With PBE, we obtain for TaNbMoP3 in P3m1 an enthalpy of formation of -0.87 eV/atom.

With PET-OMAD-S (machine-learned potential), we obtain for Na₂AuSn in F-43m, no. 216 an enthalpy of formation of -0.27 eV/atom.

With PET-OMAD-S (machine-learned potential), we obtain for In2GaP2As in I-4m2 an enthalpy of formation of -0.24 eV/atom.

Calculations on rock-salt magnesium selenide with PET-OMAD-S (machine-learned potential) yield an enthalpy of formation of -1.27 eV/atom. In experiments on it, the formation enthalpy is -272 kJ/mol (NaCl type (B1), 298 K).

Calculations on TlGaSe2 in I4/mcm with r2SCAN yield an enthalpy of formation of -0.68 eV/atom.

Calculations on HfRuPdSi2 in I-4m2 with PBEsol yield an enthalpy of formation of -0.76 eV/atom.

With PBEsol, we obtain for PdAuSiSb in P3m1 an enthalpy of formation of -0.16 eV/atom.

Calculations on TaAgCo2 in P4/mmm with PBE yield an enthalpy of formation of 0.09 eV/atom.

Calculations on NbMo in P4/nmm, no. 129 (2 + 2 superlattice) with PBEsol yield an enthalpy of formation of -0.09 eV/atom.

With PBEsol, we obtain for La₄PTe₃ in Pm-3m, no. 221 an enthalpy of formation of -1.55 eV/atom.

With PBEsol, we obtain for NaZnN in F-43m, no. 216 an enthalpy of formation of 0.22 eV/atom.

Calculations on Zr₂TaC₃ in I4/mmm, no. 139 with LDA yield an enthalpy of formation of -0.89 eV/atom.